Computed values

According to HSE06@PBE, a (11-20) slab of anti-CdCl2-type Cs$_2$O (6.2 Å film) has an E$_{vac}$ − E$_{VBM}$ of 3.40 eV. According to HSE06 hybrid DFT, a 2D slab of BiInBr$_6$ (under +2.4% of biaxial strain in its plane) has an E$_{vac}$ − E$_{VBM}$ of 7.82 eV. According to PBE+D3(BJ), a 2D slab of ordered Sn$_{0.75}$Si$_{0.25}$S$_2$ (space group #12) (2 layers) has an E$_{vac}$ − E$_{VBM}$ of 6.55 eV. According to DFT (PBE), the (010) surface of SnGe2STe2 (space group Cm) (8.4 Å film) has an E$_{vac}$ − E$_{VBM}$ of 4.75 eV.